Simulation summary

## exit-channel complex of the gas-phase RuOF$_4$ + AlH$_3$ → RuH(O)F$_3$ + AlH$_2$F ligand exchange, singlet
PW6B95-D3(BJ)//ωB97X-D3(BJ) results
remark: not checked against measurements
enthalpy at 298 K relative to the separated reactants: -335.3 kJ/mol

## intermediate of the gas-phase oxidative addition Ru(cymene) + H2 → RuH2(cymene), triplet, with both the old and the new bonds; cymene: p-cymene
PBE0-D3(BJ)//ωB97X-D3(BJ) (ωB97X-V for some structures) results
remark: not checked against measurements
enthalpy at 298 K relative to the separated reactants: -88.5 kJ/mol

## exit-channel complex of the gas-phase WOCl$_4$ + Zn(C$_2$H$_5$)$_2$ → WO(C$_2$H$_5$)Cl$_3$ + Zn(C$_2$H$_5$)Cl ligand exchange, singlet
PW6B95-D3(BJ)//ωB97X-D3(BJ) results
remark: not checked against measurements
enthalpy at 298 K relative to the separated reactants: -134.1 kJ/mol

## the product complex of the gas-phase reaction MoCl5 + SiH(OSiH3)3 → MoHCl4 + SiCl(OSiH3)3, doublet; second reactant: a molecular model of a hydride; surface modeled: silica
ωB97M-V//ωB97X-D3(BJ) results
remark: not checked against measurements
enthalpy at 298 K relative to the separated reactants: -93.6 kJ/mol